DFT results

Compound & Space group & Case & Theory & Remark & Result \\
\hline
tetragonal Au2HgSiTe4 & I-42m & - & WC & without LO-TO splitting & highest optical phonon frequency at Γ 326 1/cm \\
rhombohedral MgCN2 & R-3m & +2.25% shear strain between [11-20] and [1-100] & AM05 & - & strain energy per atom 0.890 meV/atom; tangential stress 1.137 GPa \\
rhombohedral ScYO2 & R-3m & - & DFT-LDA & - & lowest optical phonon frequency at Γ (imaginary shown as negative) 91.42 1/cm \\
tetragonal Pd2CuSn & I4/mmm & -1.5% biaxial strain in the (010) plane & HSE06 hybrid DFT & - & lowest optical phonon frequency at Γ (imaginary shown as negative) 92.56 1/cm \\